Computed values

Q: What does HSE06 hybrid DFT give for orthorhombic Ba₃Ho₂O₆ (#63)?
A: The mass per unit volume is 6.85 g/cm³ and the energy relative to competing phases is 35 meV/atom.

Task: estimate the HSE06 hybrid DFT result for La2TaSbO8 (P2).
Answer: net magnetic moment μ 0.0 Bohr magnetons per atom

Task: estimate the r2SCAN meta-GGA result for HgZrS2 (P63/mmc) (no spin).
Answer: enthalpy of formation -1.3 eV atom⁻¹

Task: estimate the r2SCAN+rVV10 result for monoclinic Rb₃(OH)₃·2H₂O (#6).
Answer: mass per unit volume 3.13 g/cm³ and cohesion energy 3.55 eV atom⁻¹

Q: What does r2SCAN meta-GGA give for rhombohedral F₆HfPb (#148)?
A: The cell volume per atom is 14 Å3/atom.

Q: What does HSE06 hybrid DFT give for Pb2CdO2Br2 (Cmc21)?
A: The computed direct gap Eg^dir is 3.50 eV.

Q: What does HSE06 hybrid DFT give for trigonal Ca₄Nb₂O₉ (#143)?
A: The computed energy band gap is 5.0 eV.

Task: estimate the r2SCAN meta-GGA result for orthorhombic La₃SiSn₂ (#62).
Answer: cell volume per atom 30 Å3/atom